First-principles data

[PBEsol] Si2CN4 [Aea2], (100) surface, 8.3 Å film: ionization potential = 6.57 eV